Calculated properties

BaAuIn₂Ge (I4mm) by r2SCAN+SOC => density of states N(E) averaged over approximately EF ± 0.2 eV 0.295 states/eV per atom
(100)-oriented LaRhPtAl₂ surface (P4/nmm), 4.3 Å slab by PBEsol => density of states N(E) averaged over approximately EF ± 0.2 eV 0.531 states/eV per atom
(101̄0)-oriented YbCuBi surface (P6₃mc), 15.9 Å slab by r²SCAN (remark: doubtful) => density of states N(E) averaged over approximately EF ± 0.2 eV 2.462 states/eV per atom
(110)-oriented HfPtCuIn surface (F4̄3m), 4.6 Å slab by HSE06 => density of states N(E) averaged over approximately EF ± 0.2 eV 0.537 states/eV per atom
MgNb₂Rh₃ (P4/mmm) by vdW-DF3-opt2 => density of states N(E) averaged over approximately EF ± 0.2 eV 0.881 states/eV per atom
(110)-oriented MoRu₂Ni₂ surface (I4mm), 7.4 Å slab by v2-sregTM => density of states N(E) averaged over approximately EF ± 0.2 eV 1.430 states/eV per atom
Tl₆SePo₂ (C2/m) by PBEsol => density of states N(E) averaged over approximately EF ± 0.2 eV 0.103 states/eV per atom
Au₂Cu₂SnSb (I4mm) by r2SCAN+D3(BJ)-ATM+SOC => density of states N(E) averaged over approximately EF ± 0.2 eV 0.290 states/eV per atom
Ti3Sn2N5 (C2/m), (100) surface, 5.0 Å film by LDA => density of states N(E) averaged over approximately EF ± 0.2 eV 0.230 states/eV per atom
(100)-oriented LaNiRuGe₂ surface (I4̄m2), 8.1 Å slab by LDA (remark: doubtful: the cells may differ in a second way, such as a distortion that only some of them made, so their differences needn't come from the stated change) => density of states N(E) averaged over approximately EF ± 0.2 eV 0.602 states/eV per atom
HfRh2Al5 (I4/mmm), (100) surface, 10.1 Å film by HSE06 => density of states N(E) averaged over approximately EF ± 0.2 eV 0.423 states/eV per atom
Nb₈Pd, (001) film, film thickness ~14 Å, {110}-oriented with respect to the parent cubic axes by LDA => density of states N(E) averaged over approximately EF ± 0.2 eV 1.105 states/eV per atom
(110)-oriented V₈Au surface (I4/mmm), 18.8 Å slab by HSE06 => density of states N(E) averaged over approximately EF ± 0.2 eV 0.751 states/eV per atom
InGaNSb (Pmn21) by PBEsol => density of states N(E) averaged over approximately EF ± 0.2 eV 0.198 states/eV per atom, shear modulus (VRH average) 30.45 GPa, VRH-averaged elastic modulus E 80.65 GPa, Poisson's ratio (Voigt–Reuss–Hill average) 0.324, aggregate compressional wave velocity VP 4.291 km/s, transverse elastic wave velocity in the polycrystal 2.189 km/s
ruthenium dioxide (RuO₂) (C2/m) by r2SCAN+rVV10 => density of states N(E) averaged over approximately EF ± 0.2 eV 0.508 states/eV per atom
Au₃Sb₂ (Ibam) by SCAN+rVV10 => density of states N(E) averaged over approximately EF ± 0.2 eV 0.405 states/eV per atom
TaAu₂Cu, (110) film, thickness ~8 Å, Li replacing the outermost Au atoms by HISS+SOC => density of states N(E) averaged over approximately EF ± 0.2 eV 0.476 states/eV per atom
Mo₃Ge₂Si₄ (I4/mmm) by HSE06 => density of states N(E) averaged over approximately EF ± 0.2 eV 0.056 states/eV per atom
FeCoSi, (010) film, thickness ~7 Å, Rh replacing the outermost Co atoms by HSE06 => density of states N(E) averaged over approximately EF ± 0.2 eV 0.153 states/eV per atom, spin polarization ratio near the Fermi energy 33.78 %, maximum local spin moment 3.262 Bohr magnetons
Zr3Ir2RhGa3 (P-62m) by PBEsol => density of states N(E) averaged over approximately EF ± 0.2 eV 0.520 states/eV per atom
(100)-oriented Au₈Sb surface (I4/mmm), 8.9 Å slab by PBEsol (remark: doubtful) => density of states N(E) averaged over approximately EF ± 0.2 eV 0.353 states/eV per atom
(110)-oriented NbRh₂Al₃ surface (P4/mmm), 10.4 Å slab by HSEsol+SOC => density of states N(E) averaged over approximately EF ± 0.2 eV 0.449 states/eV per atom
WPd₄, (001) film, ca. 8 Å thick by PBEsol => density of states N(E) averaged over approximately EF ± 0.2 eV 0.863 states/eV per atom
(101)-oriented Ti₅Te₄ surface (I4/m), 10.3 Å slab by vdW-DF3-opt1 => density of states N(E) averaged over approximately EF ± 0.2 eV 1.035 states/eV per atom
(100)-oriented Mg₄RhCu surface (I422), 9.5 Å slab by r²SCAN => density of states N(E) averaged over approximately EF ± 0.2 eV 0.388 states/eV per atom
Sc₄PdIn₃, (110) film, thickness ≈ 9 Å, indices referred to the ordered cell, Ga substituted for the outermost In by r²SCAN => density of states N(E) averaged over approximately EF ± 0.2 eV 0.726 states/eV per atom
(112̄0)-oriented BaGa surface (P6₃/mmc), 16.8 Å slab by r²SCAN (remark: doubtful) => density of states N(E) averaged over approximately EF ± 0.2 eV 1.050 states/eV per atom
WRh₃ (I4/mmm) by PBEsol => density of states N(E) averaged over approximately EF ± 0.2 eV 0.720 states/eV per atom, shear modulus (VRH average) 170.8 GPa, VRH-averaged elastic modulus E 434.4 GPa, C11 482.8 GPa, C12 236.7 GPa, C13 233.3 GPa
Ti₃W (Cmcm) by HSE12s => density of states N(E) averaged over approximately EF ± 0.2 eV 1.052 states/eV per atom
(100)-oriented LaScTiIr₂ surface (I4̄m2), 4.3 Å slab by TM => density of states N(E) averaged over approximately EF ± 0.2 eV 0.963 states/eV per atom
Mg2ScSn3 (Cmmm), (100) surface, 9.0 Å film by LDA => density of states N(E) averaged over approximately EF ± 0.2 eV 0.561 states/eV per atom
(0001)-oriented Pt₂Te surface (P6₃/mmc), 17.4 Å slab by rVV10 => density of states N(E) averaged over approximately EF ± 0.2 eV 0.432 states/eV per atom